Calculations on [Sb(OH)5(H2O)] (solvent: water) (singlet with an octahedral ligand arrangement) with B3LYP-D4/C-PCM with no outer waters yield a shortest Sb–OH bond length of 1.984 Å, a length of the longest antimony–hydroxide bond of 2.001 Å and an antimony–water bond length of 2.286 Å.

With RPBE//rev-vdW-DF2, we obtain for the reaction Cu(dmap)2* → Cu(CH3N(CH3)CH2C(CH3)O)(dmap)* + H* on Al-terminated θ-CuAl2(001) precovered with 3.8 CH3 per nm² (1.83 nm² cell, dmap: 1-dimethylamino-2-propoxide) (remark: the barrier may be too high, as the path starts above the reactants' lowest state; the surface itself rearranges; the layer rearranges into a higher form than its reference, and a lower one may exist; the search may have missed a lower arrangement of the layer; it binds differently on the clean surface) a TS energy shift, covered minus clean surface, gas-referenced of 1.43 eV.

With binary-encounter-Bethe (BEB) theory on Hartree-Fock orbitals with an ωB97M-V threshold, we obtain for gaseous SF (name: sulfur monofluoride) (remark: not checked against measurements) a total EI cross section (12 eV) of 0.177 Å², a total EI cross section (15 eV) of 0.622 Å², a total EI cross section (20 eV) of 1.32 Å², a total EI cross section (30 eV) of 2.58 Å², a total EI cross section (50 eV) of 3.74 Å² and a total EI cross section (70 eV) of 4.07 Å².

Calculations on the decomposition of adsorbed Al(CH3CH(CH2)CH3)F to adsorbed AlF and CH3CH(CH2)CH3 on the aluminum-terminated (110) surface of γ-TiAl with RPBE//rev-vdW-DF2 yield a forward activation barrier from the adsorbed reactant of 0.54 eV.